Calculated properties

| formula | space group | system | method | remark | result |
|---|---|---|---|---|---|
| tetragonal Sr₄SbP₂ | I4̄2d, tetragonal | indium at the antimony position, 1 in 4 | optB88-vdW | doubtful: it includes the strain energy of another functional's geometry | energy of substitution 1.09 eV |
| monoclinic RhTi₂S₄ | C2/m, monoclinic | - | PBEsol | without LO-TO splitting | maximum zone-center phonon frequency (no LO-TO splitting) 400 cm^-1 |